## TaV5W4 (space group P4/mmm)
r²SCAN results
ħω_p: 6.40 eV
vF,rms: 4.73 ×10⁵ m/s
ρλ: 6.22 ×10⁻¹⁶ Ω m²
lowest plasma frequency ωp: 5.10 eV
ωp,max: 6.96 eV
best-axis ρλ: 5.16 ×10⁻¹⁶ Ω m²